Simulation summary

* K2BeO2 (I4/mmm): PBEsol+D3(BJ) energy of formation -1.8 eV/atom
* triclinic Zn4SeS3F4 (#1): PET-MAD-S 1.6+D3(BJ) (machine-learned potential) energy of formation -1.5 eV/atom
* rhombohedral Pb2Ge3 (#160): PET-OMAD-S (machine-learned potential) energy of formation 0.2 eV/atom
* YLaAl4 (F-43m): HSE06 energy of formation -0.6 eV/atom
* trigonal ordered Na0.5Li0.5BeP (#164): PBEsol energy of formation -0.5 eV/atom
* Pd2Ni (I4/mmm): SevenNet-l3i5 (machine-learned potential) (remark: doubtful: it relaxed to a cell whose proportions differ from the given one's by over 8%) energy of formation 0.0 eV/atom
* hexagonal TiRhP (#189): revTPSS energy of formation -1.2 eV/atom
* trigonal ordered Rb0.5Na0.5ZnBi (#164): PBEsol+D3 (remark: doubtful: it relaxed to a cell whose proportions differ from the given one's by over 8%) energy of formation -0.2 eV/atom